orthorhombic WMoTe$_4$ (space group Pmn2$_1$), two-dimensional structure, 2 layers by optB88-vdW -> density of states within about 0.2 eV of the Fermi level 0.190 states/eV per atom
monoclinic B$_4$P$_2$AsSb (space group Cm) by BEEF-vdW (remark: doubtful) -> electron effective mass 0.31 electron masses
monoclinic Cd$_8$Te$_3$Se$_4$S (space group Cm) by PBEsol -> electron effective mass 0.05 electron masses
Mn5Si3-type Ti$_5$Si$_3$, chromium substituting for titanium ($\mathrm{Cr_{Ti}}$) (15-fold site), 1 in 20 by HSE06 (remark: doubtful: it includes the strain energy of another functional's geometry) -> substitution energy 1.44 eV
rhombohedral VTlF$_2$ (space group R$\bar{3}$m) by PBEsol -> magnetic moment 0.75 μB per atom
monoclinic VNbO$_4$ (space group C2/m), (001) surface, 12.5 Å film by PBEsol -> work function 3.79 eV
monoclinic Sn$_8$Bi$_2$AsP$_3$ (space group Pm) by PBEsol -> computed band gap 0.00 eV
trigonal Ga$_8$Se$_3$S$_5$ (space group P3m1), neutral selenium vacancy ($\mathrm{V_{Se}}$) (site 2 of 3), 48-atom cell, from the pure elements by LDA (remark: doubtful: it includes the strain energy of another functional's geometry) -> formation energy 2.62 eV
triclinic TaMoCo$_3$Al$_7$ (space group P1), silicon substituting for aluminum ($\mathrm{Si_{Al}}$) (next to 10 Al, 1 Mo and 1 Ta), 1 in 21 by r2SCAN -> substitution energy 0.18 eV
rhombohedral Ca$_3$Ir$_2$Ga (space group R$\bar{3}$c), neutral iridium vacancy ($\mathrm{V_{Ir}}$), 24-atom cell, from the pure elements by r2SCAN -> formation energy 1.49 eV
NbWTi2O8 (space group Cmm2), neutral Ti vacancy (site 1 of 2), 24-atom cell by r2SCAN (remark: doubtful: the average over energy may be far from the value at the Fermi level itself, and can even change the other way) -> density of states within about 0.4 eV of the Fermi level 0.229 states/eV per atom
LaScNi2Ga2 (space group P-3m1), (10-10) surface, 3.7 Å film by PET-OMat-S (machine-learned potential) -> surface energy 1.47 J/m²
hexagonal Ti$_4$ZnInO$_2$ (space group P$\bar{6}$m2), neutral titanium antisite on the indium site ($\mathrm{Ti_{In}}$), 32-atom cell by r2SCAN -> density of states within about 0.4 eV of the Fermi level 0.590 states/eV per atom
Hf8AlGa3N4 (space group R-3m) by PET-OMat-S (machine-learned potential) -> formation energy -1.10 eV per atom
Cu4Ga3FeS8 (space group C2) by HSE06 -> computed band gap 1.20 eV
monoclinic MgSnP$_2$O$_8$ (space group C2/m) by HSE06 -> computed widest gap near the Fermi level 5.064 eV, computed gap between filled and empty levels 5.064 eV
Ti3Co2Cu3 (space group P-62m), (10-10) surface, 16.8 Å film by r2SCAN+rVV10 -> surface energy 2.96 J/m²
tetragonal Ge$_3$Si$_2$ (space group I4$_1$/amd) by HSE06 -> computed smallest direct gap 1.033 eV
BaMgIn3 (space group I-4m2) by r2SCAN -> density of states within about 0.4 eV of the Fermi level 0.302 states/eV per atom, shear modulus (Hill average) 28.17 GPa, Young's modulus (Hill average) 68.39 GPa, Poisson's ratio (Hill average) 0.214, longitudinal speed of sound in a polycrystal 3.686 km/s, transverse speed of sound in a polycrystal 2.224 km/s
monoclinic Au$_6$Ag$_5$Sn (space group C2/m), (010) surface, 13.1 Å film by vdW-DF-C09 -> computed band gap 0.00 eV
monoclinic MgAuBiTe$_3$ (space group P2$_1$/m), (110) surface, 7.8 Å film by PBEsol -> ionization energy 4.93 eV
hexagonal Sc$_5$Sn$_3$ (space group P6$_3$/mcm), neutral tin vacancy ($\mathrm{V_{Sn}}$), 32-atom cell, Sn-rich by PET-MAD-S 1.6 (machine-learned potential) -> formation energy 3.25 eV
rhombohedral CuRhF$_6$ (space group R$\bar{3}$), neutral rhodium antisite on the copper site ($\mathrm{Rh_{Cu}}$), 32-atom cell, from the pure elements by r2SCAN -> formation energy -0.24 eV
orthorhombic W$_2$Mo (space group Cmcm) by r2SCAN -> density of states within about 0.2 eV of the Fermi level 0.441 states/eV per atom